Simulation summary

compound & system & theory & remark & mean distance from Al to 4 Si neighbours (for the defect's Al, 64-site cell) [Å] \\
\hline
Si & Al_Si–Co_i pair, charge state 0, C_3v symmetry & HSE06 at r²SCAN's lattice & further local modes may be missing & 2.441 \\